Crystal	Symmetry	Case	Method	Remark	Result
GaAlAs2	P1	neutral gallium self-interstitial (Ga_i), pure-element reservoirs, 24-atom supercell	SCAN	doubtful: it includes the strain energy of another functional's geometry	defect formation enthalpy ΔH_f 3.07 eV
InBiS2	Cm	-	DFT (LDA)	-	volume per atom 25.0 Å³/atom
Sr2HgO2Br2	C2/m	substitutional indium impurity at the mercury site (In_Hg), 1 out of 4	vdW-DF2	-	net spin magnetization integrated over the cell 0.958 μ_B; highest spin magnetic moment among all atomic sites 0.243 μ_B
K5Na3O4	Imm2	-	DFT-HSE06	-	density 2.076 g/cm^3; average nearest-neighbor distance 2.404 Å; cell length a 7.912 Å; lattice constant b 8.768 Å; lattice parameter c 7.573 Å; average distance from K to its 3 nearest neighbors 2.636 Å
Ag2CdSiSeTe3	Cm	(0 1 0) facet, 17.5 Å thick film	HISS+SOC	doubtful: it includes the strain energy of another functional's geometry	γ_surf 0.36 J/m^2
CrPS3Te	C2/m	2D form, layer number N = 1	HISS	-	conduction band minimum below the vacuum level 4.77 eV
Co2FeAl	Fm-3m	substitutional zinc impurity at the cobalt site (Zn_Co), 1 out of 16	BEEF-vdW	doubtful	net spin magnetization integrated over the cell 38.91 μ_B
CaZn4Al2	I4/mmm	(1 0 1) facet, 8.2 Å thick film	optB88-vdW	-	E_vac − E_F 4.53 eV
FrSbO3	P-1	neutral francium vacancy (V_Fr), simulation box of 30 atoms	DFT-r2SCAN	doubtful: the cell isn't fully relaxed	calculated widest band gap in the vicinity of the Fermi level 2.236 eV; calculated HOMO-LUMO gap 0.945 eV
Heusler Co2MnGa	Fm-3m	Fe substituting for Co, 1 in 16	DFT-PBEsol	doubtful	electronic density of states near the Fermi level (within about 0.4 eV) 0.705 states/eV per atom; spin polarization around the Fermi energy 62.00 %; net spin magnetization integrated over the cell 31.51 μ_B; highest spin magnetic moment among all atomic sites 2.658 μ_B
Ti4TaRu5	P4/mmm	(1 1 0) facet, 8.7 Å thick film	AM05	-	E_vac − E_F 4.12 eV
Sc2Zn	I4/mmm	-	HISS	-	calculated E_g 0.00 eV
TaNbSn	I4mm	(100) surface, 7.0 Å film	SevenNet-l3i5 (machine-learned potential)	-	γ_surf 1.46 J/m^2
Rb2NaP	P63/mmc	neutral phosphorus vacancy (V_P), simulation box of 32 atoms	DFT-HSE06	-	calculated widest band gap in the vicinity of the Fermi level 0.366 eV; calculated HOMO-LUMO gap 0.000 eV
In2NAs	Pmc21	(1 1 0) facet, 10.1 Å thick film	DFT-r2SCAN	-	conduction band minimum below the vacuum level 4.51 eV
Ta5Rh4Pd	P4/mmm	-	PET-OMat-S (machine-learned potential)	-	formation energy per atom -0.43 eV/atom